| Crystal | Space group | System | Theory | Result |
|---|---|---|---|---|
| Au2TlNaTe2 | P-3m1, No. 164 | gold-197 Mössbauer spectra | r²SCAN+rVV10 | quadrupolar splitting for Au 3.65 mm/s; V_zz at the Au nucleus 34.4 ×10²¹ V/m²; Au quadrupolar asymmetry parameter η_Q 0.00 |
| AuCu5Pd6 | Cmmm, No. 65 | gold-197 Mössbauer spectra | DFT-r2SCAN | quadrupolar splitting for Au -0.08 mm/s; V_zz at the Au nucleus -0.72 ×10²¹ V/m²; Au quadrupolar asymmetry parameter η_Q 0.15 |
| AuMg2SrGe | I4mm, No. 107 | gold-197 Mössbauer spectra | DFT-r2SCAN | quadrupolar splitting for Au -2.22 mm/s; V_zz at the Au nucleus -20.9 ×10²¹ V/m²; Au quadrupolar asymmetry parameter η_Q 0.00 |
| Sn2IrLa5 | Pbam, No. 55 | iridium-193 Mössbauer spectra | DFT-r2SCAN | quadrupolar splitting for Ir 7.65 mm/s; V_zz at the Ir nucleus 49.6 ×10²¹ V/m²; Ir quadrupolar asymmetry parameter η_Q 0.08 |
| IrOsGd2P2O2 | P-4m2, No. 115 | iridium-193 Mössbauer spectra | DFT-r2SCAN | quadrupolar splitting for Ir 2.74 mm/s; V_zz at the Ir nucleus 17.7 ×10²¹ V/m²; Ir quadrupolar asymmetry parameter η_Q 0.00 |
| AuYSrTe2S | Cmcm, No. 63 | gold-197 Mössbauer spectra | r²SCAN+rVV10 | quadrupolar splitting for Au -0.30 mm/s; V_zz at the Au nucleus -2.82 ×10²¹ V/m²; Au quadrupolar asymmetry parameter η_Q 0.08 |
| Ir4Mn | I4/m, No. 87 | iridium-193 Mössbauer spectra | DFT-r2SCAN | quadrupolar splitting for Ir 0.60 mm/s; V_zz at the Ir nucleus 3.75 ×10²¹ V/m²; Ir quadrupolar asymmetry parameter η_Q 0.53 |
| La4RhAgAu2 | R-3m | 197Au Mössbauer spectrum | DFT-r2SCAN | quadrupolar splitting for Au 0.47 mm/s; V_zz at the Au nucleus 4.41 ×10²¹ V/m²; Au quadrupolar asymmetry parameter η_Q 0.00 |
| AuY2Te | Cmcm, No. 63 | gold-197 Mössbauer spectra | r²SCAN+rVV10 | quadrupolar splitting for Au 1.82 mm/s; V_zz at the Au nucleus 16.3 ×10²¹ V/m²; Au quadrupolar asymmetry parameter η_Q 0.57 |
| AuCo4Sc5 | P4/mmm, No. 123 | gold-197 Mössbauer spectra | DFT-r2SCAN | quadrupolar splitting for Au -2.44 mm/s; V_zz at the Au nucleus -23.0 ×10²¹ V/m²; Au quadrupolar asymmetry parameter η_Q 0.00 |
| Tb4IrIn | F-43m | 193Ir Mössbauer spectrum | DFT-r2SCAN | quadrupolar splitting for Ir 4.39 mm/s; V_zz at the Ir nucleus 28.5 ×10²¹ V/m²; Ir quadrupolar asymmetry parameter η_Q 0.00 |
| Rh3IrZn2 | P4/mmm | 193Ir Mössbauer spectrum | DFT-r2SCAN | quadrupolar splitting for Ir -1.33 mm/s; V_zz at the Ir nucleus -8.63 ×10²¹ V/m²; Ir quadrupolar asymmetry parameter η_Q 0.00 |
| Y2AuGa | P4/mmm | 197Au Mössbauer spectrum | DFT-r2SCAN | quadrupolar splitting for Au 0.21 mm/s; V_zz at the Au nucleus 1.96 ×10²¹ V/m²; Au quadrupolar asymmetry parameter η_Q 0.00 |
| Au2CuMn | Pmmn, No. 59 | gold-197 Mössbauer spectra | DFT-r2SCAN | quadrupolar splitting for Au -0.50 mm/s; V_zz at the Au nucleus -4.75 ×10²¹ V/m²; Au quadrupolar asymmetry parameter η_Q 0.08 |
| AuCuPd2 | R-3m, No. 166 | gold-197 Mössbauer spectra | DFT-r2SCAN | quadrupolar splitting for Au 0.30 mm/s; V_zz at the Au nucleus 2.81 ×10²¹ V/m²; Au quadrupolar asymmetry parameter η_Q 0.00 |
| Ga3AuRh4 | P4/mmm, No. 123 | gold-197 Mössbauer spectra | DFT-r2SCAN | quadrupolar splitting for Au -0.09 mm/s; V_zz at the Au nucleus -0.88 ×10²¹ V/m²; Au quadrupolar asymmetry parameter η_Q 0.00 |
| Rb6AuI2Br3 | C2/m | 197Au Mössbauer spectrum | r²SCAN+rVV10 | quadrupolar splitting for Au 0.19 mm/s; V_zz at the Au nucleus 1.70 ×10²¹ V/m²; Au quadrupolar asymmetry parameter η_Q 0.69 |
| IrCuNa2F7 | Imma, No. 74 | iridium-193 Mössbauer spectra | DFT-r2SCAN | quadrupolar splitting for Ir -1.12 mm/s; V_zz at the Ir nucleus -6.97 ×10²¹ V/m²; Ir quadrupolar asymmetry parameter η_Q 0.52 |
| IrCu2 | C2/m | 193Ir Mössbauer spectrum | DFT-r2SCAN | quadrupolar splitting for Ir 1.59 mm/s; V_zz at the Ir nucleus 9.27 ×10²¹ V/m²; Ir quadrupolar asymmetry parameter η_Q 0.83 |
| Ir2Mg3Ca2 | C2/m, No. 12 | iridium-193 Mössbauer spectra | DFT-r2SCAN | quadrupolar splitting for Ir -2.58 mm/s; V_zz at the Ir nucleus -14.7 ×10²¹ V/m²; Ir quadrupolar asymmetry parameter η_Q 0.94 |
| Au2K8O3 | C2/m, No. 12 | gold-197 Mössbauer spectra | r²SCAN+rVV10 | quadrupolar splitting for Au 0.25 mm/s; V_zz at the Au nucleus 2.11 ×10²¹ V/m²; Au quadrupolar asymmetry parameter η_Q 0.89 |
| PdAg4Au | C2/m | 197Au Mössbauer spectrum | DFT-r2SCAN | quadrupolar splitting for Au -0.90 mm/s; V_zz at the Au nucleus -8.44 ×10²¹ V/m²; Au quadrupolar asymmetry parameter η_Q 0.19 |
| SnAuBiTe3 | P21/m, No. 11 | gold-197 Mössbauer spectra | r²SCAN+rVV10 | quadrupolar splitting for Au -1.06 mm/s; V_zz at the Au nucleus -9.29 ×10²¹ V/m²; Au quadrupolar asymmetry parameter η_Q 0.69 |
| Zn3Au2CuHf2Sc | Amm2, No. 38 | gold-197 Mössbauer spectra | DFT-r2SCAN | quadrupolar splitting for Au 2.99 mm/s; V_zz at the Au nucleus 28.1 ×10²¹ V/m²; Au quadrupolar asymmetry parameter η_Q 0.19 |
| Ir2Y3Ge3 | Cmcm, No. 63 | iridium-193 Mössbauer spectra | DFT-r2SCAN | quadrupolar splitting for Ir 4.00 mm/s; V_zz at the Ir nucleus 25.9 ×10²¹ V/m²; Ir quadrupolar asymmetry parameter η_Q 0.09 |
| Sn4AuPd | P21/c, No. 14 | gold-197 Mössbauer spectra | DFT-r2SCAN | quadrupolar splitting for Au 1.98 mm/s; V_zz at the Au nucleus 17.9 ×10²¹ V/m²; Au quadrupolar asymmetry parameter η_Q 0.50 |
| AuSbP2F12 | P21/c, No. 14 | gold-197 Mössbauer spectra | r²SCAN+rVV10 | quadrupolar splitting for Au -7.88 mm/s; V_zz at the Au nucleus -74.2 ×10²¹ V/m²; Au quadrupolar asymmetry parameter η_Q 0.08 |
| PdAuSn2 | P-3m1 | 197Au Mössbauer spectrum | DFT-r2SCAN | quadrupolar splitting for Au -1.91 mm/s; V_zz at the Au nucleus -18.0 ×10²¹ V/m²; Au quadrupolar asymmetry parameter η_Q 0.00 |
| AuBaF6 | C2/m, No. 12 | gold-197 Mössbauer spectra | DFT-r2SCAN | quadrupolar splitting for Au -1.15 mm/s; V_zz at the Au nucleus -10.9 ×10²¹ V/m²; Au quadrupolar asymmetry parameter η_Q 0.00 |
| Ir2Y2La3 | C2/m, No. 12 | iridium-193 Mössbauer spectra | DFT-r2SCAN | quadrupolar splitting for Ir 2.31 mm/s; V_zz at the Ir nucleus 14.4 ×10²¹ V/m²; Ir quadrupolar asymmetry parameter η_Q 0.48 |
| Zn2IrMgBa | P4/mmm, No. 123 | iridium-193 Mössbauer spectra | DFT-r2SCAN | quadrupolar splitting for Ir 2.03 mm/s; V_zz at the Ir nucleus 13.2 ×10²¹ V/m²; Ir quadrupolar asymmetry parameter η_Q 0.00 |
| Ga3IrRh2 | P4/mmm, No. 123 | iridium-193 Mössbauer spectra | DFT-r2SCAN | quadrupolar splitting for Ir -0.15 mm/s; V_zz at the Ir nucleus -0.99 ×10²¹ V/m²; Ir quadrupolar asymmetry parameter η_Q 0.00 |